Simulation summary

[PBEsol ΔSCF on r2SCAN+rVV10 geometries] bare Co(0001) slab, surface Co atom (bonded to 9 Co, and to Hf of the adsorbate; 0.1 Å below the adsorbate-free surface's top heavy atom; one of 2 alike) beside intact adsorbed HfF4, surface concentration Γ = 1.19 nm⁻² (remark: its lab check passed, but had no case like this; its calibration, in a metal, may not carry over; about the mean of a spin-split line): BE(Co 2p3/2) relative to the Fermi edge with single-line experimental calibration = 778.19 eV
[RPBE ΔSCF on r2SCAN+rVV10 geometries] bare CoSi2(111), ending in a Si-Co-Si trilayer, surface Co atom (bonded to H and 7 Si, and to C of the adsorbate; 0.4 Å below the adsorbate-free surface's top heavy atom) beside intact adsorbed NiCp2, coverage 0.91 per nm² (remark: its lab check passed, but had no case like this; partly dissociated, with a bond stretched by over 18%; its calibration, in a metal, may not carry over): BE(Co 2p3/2) relative to the Fermi edge with single-line experimental calibration = 778.50 eV